Calculated properties

1. MgCdCu2O4 (space group P4mm, No. 99): rev-vdW-DF2 density of states within about 0.2 eV of the Fermi energy 0.287 states/eV per atom
2. Bi2AlSbTe6, 2D slab: PBE average nearest-neighbor distance ⟨dNN⟩ 2.928 Å, thickness excluding van der Waals radii 7.348 Å, lattice parameter a 4.282 Å, unit-cell parameter b 7.514 Å, average Al-site bond length (6 nearest neighbors) 2.895 Å
3. ordered Hf0.5Zr0.5S2, 2D slab, uniaxially strained by +1.6% along a shortest lattice vector: MACE-MPA-0 (machine-learned potential) (remark: without LO-TO splitting) maximum zone-center phonon frequency (no LO-TO splitting) 310 1/cm
4. Pr2TiAlO6 (space group R-3), +0.5% uniaxial strain along [0001]: PBE lattice parameter a 5.474 Å, lattice constant c 13.34 Å, calculated density 6.514 g cm⁻³, average nearest-neighbor distance ⟨dNN⟩ 2.032 Å, shortest Pr–neighbor distance in the first coordination shell 2.475 Å, distance from praseodymium to the furthest atom in its first coordination sphere 2.475 Å
5. TiMo3 (space group Cmmm, No. 65): PBEsol bulk modulus B 231 GPa
6. HfVO4 (space group I-4m2, No. 119): CHGNet 0.3.0 (machine-learned potential) (remark: without LO-TO splitting) maximum zone-center phonon frequency (no LO-TO splitting) 562 1/cm
7. InB2P3 (space group R3, No. 146), +2% biaxial strain in (11-20), no Poisson relaxation: HSE06@PBE calculated lowest direct band-gap energy E_dir 1.163 eV
8. Ni3Sn2Sb2 (space group C2/m, No. 12), (001) in-plane biaxial strain of -1%: PET-OMat-S (machine-learned potential) ΔE vs. the undeformed cell 1.625 meV/atom, average in-plane normal stress (+ tensile, − compressive) -1.393 GPa